We ran DFT-PBEsol on YMnRuP2 (I-4m2) and found that its density of states within about 0.4 eV of the Fermi level is 0.621 states/eV per atom and its highest zone-centre vibration of the computed cell is 453.9 cm⁻¹.

We ran DFT-PBEsol on TiTaMo3 (Fmm2) and found that its density of states within about 0.4 eV of the Fermi level is 0.867 states/eV per atom.

When LaPdHgGa2 (F222) is calculated with HISS+SOC, the density of states within about 0.4 eV of the Fermi level is 0.450 states/eV per atom.

When Ti2As2TeSe (Imm2) is calculated with DFT (r2SCAN), the density of states within about 0.4 eV of the Fermi level is 0.193 states/eV per atom, the highest zone-centre vibration of the computed cell is 301.8 cm⁻¹ and the energy of mixing from TiAsTe and TiAsSe in the Immm structure is 21.91 meV/atom.

When Ta2NbAu6 (R-3m) is calculated with DFT (r2SCAN), the density of states within about 0.4 eV of the Fermi level is 0.318 states/eV per atom, the highest zone-centre vibration of the computed cell is 182.6 cm⁻¹ and the energy of mixing from NbAu2 and TaAu2 in the P6/mmm structure is -1.204 meV/atom.

We ran rev-vdW-DF2 on Sn3Pb3C4Ge2 (Cm) and found that its density of states within about 0.4 eV of the Fermi level is 0.151 states/eV per atom.

We ran DFT-PBEsol on Hf2NbNi6Ga3 (Immm) and found that its density of states within about 0.4 eV of the Fermi level is 0.667 states/eV per atom and its highest zone-centre vibration of the computed cell is 232.3 cm⁻¹.

When Ca3Fe2PbO9 (P-3m1) is calculated with DFT (r2SCAN), the density of states within about 0.4 eV of the Fermi level is 0.084 states/eV per atom, the spin polarisation near the Fermi level is 42.16 % and the largest spin moment on one atom is 2.550 μB.

We ran WC on FeCN2 (R-3m) (on the lattice of MnCN2) and found that its density of states within about 0.4 eV of the Fermi level is 0.628 states/eV per atom and its largest spin moment on one atom is 3.515 μB.

When W2V2SSe7 (P3m1) (on the lattice of W2Mo2SSe7) is calculated with hybrid DFT (HSE06), the density of states within about 0.4 eV of the Fermi level is 0.075 states/eV per atom, the spin polarisation near the Fermi level is 28.80 % and the largest spin moment on one atom is 1.230 μB.

We ran DFT-PBEsol on HfTi2V6Mn3 (Immm) (-3.6% biaxial strain in the (001) plane, other dimensions held) and found that its density of states within about 0.4 eV of the Fermi level is 0.966 states/eV per atom, its energy relative to the unstrained cell is 51.05 meV/atom and its mean in-plane stress, positive in tension is -18.62 GPa.

When ZrScPd4Zn6 (I4mm) is calculated with hybrid DFT (HSE06), the density of states within about 0.4 eV of the Fermi level is 0.378 states/eV per atom.

We ran OFR2 on ordered WTiS3.5Se0.5 (P3m1) (-1.5% biaxial strain in the (0001) plane) and found that its density of states within about 0.4 eV of the Fermi level is 0.251 states/eV per atom.

We ran DFT (r2SCAN) on Mg2Zn3Al (R-3m) and found that its density of states within about 0.4 eV of the Fermi level is 0.299 states/eV per atom.

When HfVO4 (I41md) is calculated with PBEsol+SOC, the density of states within about 0.4 eV of the Fermi level is 0.370 states/eV per atom, the largest spin moment on one atom is 0.986 μB and the largest orbital moment on one atom, in size is 0.024 μB.

We ran DFT-PBEsol on NbNi4Ga (P-1) (remark: doubtful: the average over energy may be far from the value at the Fermi level itself, and can even change the other way) and found that its density of states within about 0.4 eV of the Fermi level is 0.682 states/eV per atom.

When Zr6InGa2N3 (C2/m) is calculated with optB86b-vdW, the density of states within about 0.4 eV of the Fermi level is 0.403 states/eV per atom.

When orthorhombic B19 TiNi is calculated with DFT-PBEsol (remark: doubtful: it relaxed to a cell whose proportions differ from the given one's by over 8%), the density of states within about 0.4 eV of the Fermi level is 1.077 states/eV per atom, the Drude plasma energy (mean over directions) is 4.606 eV and the resistivity times mean free path, ρλ (mean over directions) is 7.491 10⁻¹⁶ Ω m².

We ran hybrid DFT (HSE06) on In4BiN3 (P-43m) and found that its density of states within about 0.4 eV of the Fermi level is 0.315 states/eV per atom.

We ran SCAN+rVV10 on In3GaN3Sb (Cm) (remark: doubtful) and found that its density of states within about 0.4 eV of the Fermi level is 0.179 states/eV per atom.

When RuRh3Au4 (C222) is calculated with DFT-PBEsol, the density of states within about 0.4 eV of the Fermi level is 1.372 states/eV per atom, the shear modulus (Hill average) is 66.31 GPa, the Young's modulus (Hill average) is 181.7 GPa, the highest zone-centre vibration of the computed cell is 209.7 cm⁻¹, the energy of mixing from RhAu and RuAu in the I41/amd structure is 10.18 meV/atom and the Poisson's ratio (Hill average) is 0.370.

When Al4N2PAs (Pmm2) is calculated with hybrid DFT (HSE06), the density of states within about 0.4 eV of the Fermi level is 0.072 states/eV per atom and the highest zone-centre vibration of the computed cell is 615.7 cm⁻¹.

When Sc2MoAl2Ga (C2/m) is calculated with DFT (LDA), the density of states within about 0.4 eV of the Fermi level is 0.709 states/eV per atom and the highest zone-centre vibration of the computed cell is 444.6 cm⁻¹.

When Sc6Bi2SbS3 (C2/m) is calculated with rMS-RPBEl, the density of states within about 0.4 eV of the Fermi level is 0.479 states/eV per atom.